rhombohedral ordered Al₀.₅Ga₀.₅P [R3m] was studied in PW91, where its reciprocal of the direction-averaged inverse hole effective mass equals 0.249 mₑ. Within GLLB-SC, antifluorite Li2Te [Fm-3m] (+2.4% uniaxial strain along [111], other dimensions held) is found to have a reciprocal of the direction-averaged inverse hole effective mass of 0.537 mₑ.